DFT results

IrO2(110) at zero adsorbate coverage, etch step SF6(g) → 3 F (each on 1 Ir) + SF3 (on 1 O) (SF6 breaking its S-F bond), surface unit cell of 1.20 nm² by r²SCAN+rVV10 (remark: not checked against measurements) => adsorption energy before reaction (negative if bound) -0.69 eV
interstitial B in amorphous Ni50Ta50, seeded in the largest open-volume sites and relaxed, site-averaged by DFT (r2SCAN) (remark: a learned potential made the glass) => atoms-in-molecules (AIM) charge on B at the saddle of the easiest diffusion jump -0.84 e, Bader volume of B at the transition state of the easiest hop 9.5 Å3, m_B at the transition state (TS) of the lowest-barrier hop 0 Bohr magnetons, distance from B to its nearest atom at the easiest hop's saddle 1.92 Å